Simulation summary

At the r²SCAN+rVV10 level, a ferroelectric o-phase (Pca21) HfO2 (001) layer between two grounded W (110) contacts (8 cation planes thick, bcc W strained to fit the film, abrupt single-domain model, polarization counted from cubic fluorite, with 1/2 O added for each outermost cation at its top interface, polarized toward the top interface, planes counted from the interface that the polarization points away from) (remark: not checked against measurements) shows a mean cation Bader charge in cation plane 1 of 2.44 e, a mean cation Bader charge in cation plane 2 of 2.65 e, a mean cation Bader charge in cation plane 3 of 2.65 e, a mean cation Bader charge in cation plane 4 of 2.66 e, a mean cation Bader charge in cation plane 5 of 2.66 e and a mean cation Bader charge in cation plane 6 of 2.66 e.
According to r²SCAN+rVV10, a polar tetragonal (P4mm) KNbO3(001) slab between the (001) faces of two short-circuited gold electrodes (film of 16 cation layers, bottom termination NbO2, top termination KO, face-centred cubic Au electrodes matched to the film lattice, ideal abrupt interfaces, single-domain, P directed away from the bottom interface, planes numbered from the bottom interface) (remark: not checked against measurements) has a mean cation Bader charge in cation plane 1 of 2.76 e, a mean cation Bader charge in cation plane 2 of 0.84 e, a mean cation Bader charge in cation plane 3 of 2.84 e, a mean cation Bader charge in cation plane 4 of 0.84 e, a mean cation Bader charge in cation plane 5 of 2.84 e and a mean cation Bader charge in cation plane 6 of 0.84 e.
At the r²SCAN+rVV10 level, a shorted metal-ferroelectric-metal structure of Pca2_1 ZrO2(001) with Ti-terminated TiN(111) as top and bottom electrodes (8 cation planes thick, rock-salt TiN strained to fit the film, abrupt single-domain model, polarization counted from cubic fluorite, with 1/2 O removed and 1/2 N added for each outermost cation at its top interface, polarized away from the top interface, planes counted from the interface that the polarization points away from) (remark: not checked against measurements) shows a mean cation Bader charge in cation plane 1 of 2.28 e, a mean cation Bader charge in cation plane 2 of 2.68 e, a mean cation Bader charge in cation plane 3 of 2.68 e, a mean cation Bader charge in cation plane 4 of 2.68 e, a mean cation Bader charge in cation plane 5 of 2.68 e and a mean cation Bader charge in cation plane 6 of 2.67 e.
At the r²SCAN+rVV10 level, a short-circuited Pt(111)/wurtzite Al0.67Sc0.33N(0001)/Pt(111) capacitor (8 cation planes thick, ordered alloy with zigzag chains of the rarer cation, fcc Pt strained to fit the film, abrupt single-domain model, with Ti in place of the metal of the electrode's first plane at its top interface, polarized away from the top interface, planes counted from the interface that the polarization points away from) (remark: not checked against measurements; an electrode reconstructed) shows a mean cation Bader charge in cation plane 1 of 2.15 e, a mean cation Bader charge in cation plane 2 of 2.22 e, a mean cation Bader charge in cation plane 3 of 2.23 e, a mean cation Bader charge in cation plane 4 of 2.23 e, a mean cation Bader charge in cation plane 5 of 2.22 e and a mean cation Bader charge in cation plane 6 of 2.23 e.
At the r²SCAN+rVV10 level, a shorted capacitor of polar (Pca21) Hf0.5Zr0.5O2 (111) between Ir(111) electrodes (6 cation planes thick, ordered alloy, fcc Ir strained to fit the film, abrupt single-domain model, polarization counted from cubic fluorite, polarized from bottom to top, with one O vacancy just under cation plane 6 from the bottom (by its place in the cubic fluorite), on a site that is fourfold in the bulk, one per 45 Å², neutral cell, planes counted from the interface that the polarization points away from) (remark: not checked against measurements) shows a mean cation Bader charge in cation plane 1 of 2.60 e, a mean cation Bader charge in cation plane 2 of 2.67 e, a mean cation Bader charge in cation plane 3 of 2.67 e, a mean cation Bader charge in cation plane 4 of 2.67 e, a mean cation Bader charge in cation plane 5 of 2.66 e and a mean cation Bader charge in cation plane 6 of 2.47 e.
According to r²SCAN+rVV10, a ferroelectric o-phase (Pca21) Hf0.5Zr0.5O2 (001) layer between two grounded W (110) contacts (8 cation layers thick, ordered cation sublattice, bcc W matched to the film's in-plane cell, single-domain model with abrupt interfaces, polarization taken relative to cubic fluorite, polarization pointing upward, one added O between cation layers 4 and 5 from the bottom, 1 O per 79 Å², neutral supercell, layer indices from the interface at the tail of P) (remark: not checked against measurements) has a mean cation Bader charge in cation plane 1 of 2.45 e, a mean cation Bader charge in cation plane 2 of 2.67 e, a mean cation Bader charge in cation plane 3 of 2.67 e, a mean cation Bader charge in cation plane 4 of 2.67 e, a mean cation Bader charge in cation plane 5 of 2.67 e and a mean cation Bader charge in cation plane 6 of 2.67 e.
According to r²SCAN+rVV10, a shorted capacitor of wurtzite AlN (0001) between Ru(0001) electrodes (8 cation planes thick, hcp Ru strained to fit the film, abrupt single-domain model, with 1/3 N removed for each outermost cation at its top interface, polarized away from the top interface, planes counted from the interface that the polarization points away from) (remark: not checked against measurements) has a mean cation Bader charge in cation plane 1 of 2.23 e, a mean cation Bader charge in cation plane 2 of 2.40 e, a mean cation Bader charge in cation plane 3 of 2.40 e, a mean cation Bader charge in cation plane 4 of 2.40 e, a mean cation Bader charge in cation plane 5 of 2.40 e and a mean cation Bader charge in cation plane 6 of 2.40 e.